DFT results

r2SCAN+rVV10 gives fluorinated monoclinic ZrO2 (001) surface with 7.5 F in bridging sites per nm², after 1.9 HF per nm² adsorbed (lateral cell area of 1.07 nm²) (remark: from a provisional projection) a mean F-Zr ICOHP (added F bonded to 1 Zr) of -6.04 eV and a mean F-Zr bond order ICOBI (added F bonded to 1 Zr) of 0.75.